When the initial uptake of MoF6 with no inhibitor on wurtzite CoO(0001) with 5.7 bridging OH per nm² (a model of cobalt's native oxide) versus amorphous Si3N4 with 4.3 NH2 and 4.3 NH per nm² (precursor at 10 Pa) is calculated with transition-state theory on optB88-vdW//r2SCAN+rVV10 (no better than guessing on published processes) (remark: r2SCAN+rVV10 missed its lab check on sticking probabilities; first steps on ideal surfaces, not a film's selectivity; one patch of a glass that a learned potential made; the limits are for a further step that takes 1 s or no time; the slab has a lower form; this approach missed its lab check on selectivity; this method nearly closes the oxide's gap; uptake on oxidised Co may be too high), the log₁₀ of uptake rate on oxidized Co over Si3N4 (lower limit, 550 °C) is 1.4 and the upper limit of log10 of the uptake rate on oxidised Co over that on Si3N4 at 550 °C is 2.4.